{"formula": "lead sulfide (PbS)", "sg": "P6₃/mmc", "xc": "r²SCAN", "remark": "doubtful: it includes the strain energy of another functional's geometry", "energy difference ΔE vs. the rock salt (B1) structure [meV per atom]": 66.21}